InSbS4 (space group P2/m) was studied in r2SCAN+rVV10, where its volume equals 23 A^3/atom.
NaNiCoO4 (space group C2/m) was studied in r2SCAN+U+rVV10, where its bulk modulus equals 84 GPa.
Within a learned potential, on slabs that it relaxed and DFT didn't, Ni7Te (space group I4/m) is found to have a ⟨γ⟩_Wulff (MLIP-relaxed slabs, not DFT-relaxed) of 1.52 J/m², a percentage area of the dominant form in the equilibrium habit, from slabs optimised with a machine-learned interatomic potential and not DFT of 49 %, a flatness of the Wulff polyhedron based on surface slabs relaxed only with a machine-learned force field of 1, an equilibrium morphology elongation (slabs optimised with an ML potential, not with DFT) of 1.38 and a Wulff shape sphericity (MLIP-relaxed slabs, no DFT relaxation) of 0.92.
Within r²SCAN, the Zn12ScZrTi4O7N11 (010) surface (space group Pc) is found to have a r2SCAN-calculated energy of nondissociative adsorption of CH4 of -0.46 eV.